{"formula": "MgY2Al7", "sg": "P-4m2", "xc": "DFT (r2SCAN)", "remark": "doubtful", "density of states within about 0.2 eV of the Fermi energy [states/eV per atom]": 0.405}
{"formula": "C15 TiCr2", "case": "-0.5% axial strain in the [111] direction", "xc": "DFT (r2SCAN)", "density of states within about 0.2 eV of the Fermi energy [states/eV per atom]": 0.481, "energy difference ΔE with respect to the unstrained lattice [meV atom⁻¹]": 0.242, "σ_uniaxial (tensile > 0) [GPa]": -1.141}